Simulation summary

rev-vdW-DF2 run on reaction RuH* + H* → Ru* + H2* on Ru/Si-terminated CsCl-type RuSi(110) (remark: a lower path, on which other bonds change too, may exist) finished: Ru-H distance in the transition state (breaking bond) = 2.77 Å, H-H distance in the transition state (forming bond) = 0.89 Å, magnitude of the transition state's imaginary frequency (rigid slab) = 66 cm-1, net Bader charge on the adsorbate in the transition state = -0.45 e, zero-point correction to the forward barrier = 0.03 eV